At the r²SCAN+rVV10 with HSE06 band edges level, NiF₂(101) covered by W₅Si₃(101) (remark: this method failed a lab check: a barrier's change between two metals on one substrate) shows an electron barrier of 2.50 eV and a hole barrier of 3.49 eV.

At the r²SCAN+rVV10 with HSE06 band edges level, ScAlN₂(010) [wurtzite (10-10)] covered by TaB₂(0001) (remark: this method failed a lab check: a barrier's change between two metals on one substrate) shows an electron barrier of 1.53 eV and a hole barrier of 2.67 eV.

At the r²SCAN with HSE06 band edges level, TiPt8 on SiGe(110) (remark: this method failed its lab check) shows an electron barrier of 0.73 eV and a hole barrier of 0.31 eV.

According to r²SCAN+rVV10 with HSE06 band edges, hexagonal MoS₂(0001) covered by RuO₂(100) (remark: this method failed a lab check: a barrier's change between two metals on one substrate) has an electron barrier of 1.20 eV and a hole barrier of 0.25 eV.

According to r²SCAN+rVV10 with HSE06 band edges, ScPO₄(110) covered by TaC(100) (remark: this method failed a lab check: a barrier's change between two metals on one substrate) has an electron barrier of 1.59 eV and a hole barrier of 5.12 eV.

According to r²SCAN with hybrid band edges, amorphous TaO₁.₈₂N₀.₄₅ on a Si substrate (remark: a learned potential made the glass; this method failed its lab check) has an electron barrier of 0.423 eV and a hole barrier of 2.636 eV.

According to r²SCAN+rVV10 with HSE06 band edges, Ir(111) on TiO2(001) (brookite structure) has an electron barrier of 1.00 eV.

According to r²SCAN with HSE06 band edges, MoSi₂ on BeTe(110) (remark: this method failed a lab check: a barrier's change between two contacts on one III–V crystal; this method failed a lab check: a barrier's change between two nitrides or other such compounds on Si or Ge) has an electron barrier of 1.79 eV and a hole barrier of 0.62 eV.